Simulation summary

| Compound | System | Method | Remark | Result |
|---|---|---|---|---|
| V_O in a-In-Ga-O (In:Ga = 3:1) | average over samples | DD-PBE0 + transition-state theory with r2SCAN prefactors | a learned potential made the glass; not checked against measurements | log10 of the defect's diffusivity in cm²/s (at 100 °C, Fermi level at the conduction band minimum, with trapping at charge 0) -20.6; log10 of the defect's diffusivity in cm²/s (at 200 °C, Fermi level at the conduction band minimum, with trapping at charge 0) -16.5; log10 of the defect's diffusivity in cm²/s (at 300 °C, Fermi level at the conduction band minimum, with trapping at charge 0) -13.9; log10 of the defect's diffusivity in cm²/s (at 400 °C, Fermi level at the conduction band minimum, with trapping at charge 0) -12.0 |
| one V atom on free-standing graphene with a six-atom hole (one ring) | - | rev-vdW-DF2 on r2SCAN+rVV10 geometries | the same calculation in r2SCAN+rVV10 missed its lab check | binding energy (at its deepest site, against the free atom, positive if bound) 8.19 eV; energy relative to an adatom on the pristine sheet (at its deepest site) -6.92 eV |
| gaseous Ni(EtCp) | name: (ethylcyclopentadienyl)nickel | ωB97X-D3(BJ) | - | zero-point energy 3.802 eV |
| gas-phase dissociative ionization e⁻ + LaCl3(SMe2) → LaCl3⁺ + Me2S + 2 e⁻ | - | ωB97M-V//ωB97X-D3(BJ) | not checked against measurements | thermochemical threshold energy at 0 K 11.19 eV |
| gaseous Ni(CO)3⁻ | doublet, anion of: tricarbonylnickel | ωB97X-D3(BJ) | - | zero-point energy 0.632 eV; lowest harmonic wavenumber 64 cm-1; highest harmonic wavenumber 2044 cm-1 |
| germanium–tin neutral-atom pair in isolation | lowest-energy electronic state found | scalar-relativistic r2SCAN | - | highest occupied orbital energy (0.7 Å apart) -2.35 eV; highest occupied orbital energy (0.8 Å apart) -3.77 eV; highest occupied orbital energy (0.9 Å apart) -6.89 eV; highest occupied orbital energy (1 Å apart) -7.54 eV; highest occupied orbital energy (1.1 Å apart) -7.24 eV; highest occupied orbital energy (1.2 Å apart) -6.93 eV |
| H-terminated Si(111) (one H per top Si atom) with 5.2 H per nm² replaced by Cl | 1.15 nm² surface cell | r2SCAN+rVV10 | - | number of broken back bonds in the cell 0.0 |
| the reaction IrF6* + BH2* → IrF5* + BH2F* on Ir(211) | - | r2SCAN+rVV10//rev-vdW-DF2 | this method puts whole depositions too far uphill; a bond is so stretched that an adsorbate may be little more than its pieces | reaction energy (each species adsorbed separately) -1.62 eV |